Simulation summary

Q: What does r2SCAN+rVV10 give for VHfSe$_2$Te$_2$ [P$\bar{6}$m2, No. 187]?
A: The magnetization M is 0.2 μ_B/atom.